DFT results

crystal, symmetry, theory, energy of formation [eV/atom]
Gd4O4Se3, Amm2, r2SCAN meta-GGA, -3.04
NaTlF4, Cmmm, HSE06 hybrid DFT, -2.23
Mn4Fe2As3, Amm2, DFT (PBE), -0.17
K2AgNiF6, Fm-3m, r2SCAN meta-GGA, -2.35